{"formula": "α-cristobalite SiO2(101) with 4.9 single silanols per nm²", "case": "O atom (in C2H7HfO3Zn; bonded to Zn and Hf; accepting an H bond from O) of the adsorbed product of the step Hf-O-H* + ZnEt2 → Hf-O-ZnEt* + C2H6 (earlier: HfCl4 binds at O-H and loses Cl as HCl, then H2O replaces the grafted group's Cl with OH, releasing HCl (three times)), coverage 0.61 per nm²", "xc": "PBEsol ΔSCF on r²SCAN+rVV10 geometries", "remark": "its lab check passed, but had no case like this; the product may have lower forms", "binding energy Eb of the oxygen 1s level with respect to the vacuum level of the surface without adsorbates (calibrated to one measured line) [eV]": 536.12, "oxygen 1s core-electron binding energy shift (ΔCEBE) from the same level in the substrate [eV]": -1.82}